r2SCAN+rVV10 predicts that UTlNaS3 (P21/m) has an electrons per atom (filled shells, S 3p) of 4.6 and a band centre from the Fermi level (filled shells, S 3p) of -3.13 eV. DFT (r2SCAN) predicts that MnBPO (Pmc21) has an electrons per atom (filled shells, Mn 3d) of 5.4, a band centre from the Fermi level (filled shells, Mn 3d) of -3.96 eV, an electrons per atom (filled shells, B 2p) of 1.5, a band centre from the Fermi level (filled shells, B 2p) of -6.76 eV, an electrons per atom (filled shells, P 3p) of 3.9 and a band centre from the Fermi level (filled shells, P 3p) of -4.00 eV. r2SCAN+U predicts that V3Tl4F10 (I4/mmm) has an electrons per atom (filled shells, Tl 6s) of 1.9, a band centre from the valence band top (filled shells, Tl 6s) of -5.12 eV, an electrons per atom (filled shells, Tl 6p) of 0.5, a band centre from the valence band top (filled shells, Tl 6p) of -6.25 eV, an electrons per atom (filled shells, V 3d) of 3.4 and a band centre from the valence band top (filled shells, V 3d) of -0.78 eV. DFT (r2SCAN) gives RhMgLa3 (C2/m) an electrons per atom (filled shells, La 5d) of 2.4, a band centre from the Fermi level (filled shells, La 5d) of -1.52 eV, an electrons per atom (filled shells, La 4f) of 0.2, a band centre from the Fermi level (filled shells, La 4f) of -1.59 eV, an electrons per atom (filled shells, Rh 4d) of 8.3 and a band centre from the Fermi level (filled shells, Rh 4d) of -2.70 eV.